Computed values

- MoO2(C2H5)F* + H* -> MoO2F* + C2H6* on Mo (110): r²SCAN+rVV10//rev-vdW-DF2 (remark: the same calculation in rev-vdW-DF2 missed its lab check; the saddle is only one stage's, and another may be higher; DFT didn't follow the whole path) activation energy Ea (reference: reactants adsorbed separately) 0.77 eV
- CH2CHCO* + O* -> CHCHCO* + OH* on Ru (0001): rev-vdW-DF2 (remark: this method missed its lab check) activation energy Ea (reference: reactants adsorbed separately) 1.48 eV
- reaction of adsorbed cyclo[CCH2CH2CHCHCH2CH2CH] with adsorbed O to adsorbed cyclo[CCH2CH2CHCCH2CH2CH] and OH on Ir(111): r²SCAN+rVV10//rev-vdW-DF2 (remark: the same calculation in rev-vdW-DF2 missed its lab check) activation energy Ea (reference: reactants adsorbed separately) 1.37 eV
- surface reaction C6H6(ads) + O(ads) → cyclo[CCHCHCHCHCH](ads) + OH(ads) on Rh(111): RPBE//rev-vdW-DF2 activation energy Ea (reference: reactants adsorbed separately) 1.80 eV
- the reaction CH3C(N)NC(CH2)CH2O* + O* → CH3C(N)NC(CH2)CHO* + OH* on Cu(111): rev-vdW-DF2 (remark: this method missed its lab check) activation energy Ea (reference: reactants adsorbed separately) 1.12 eV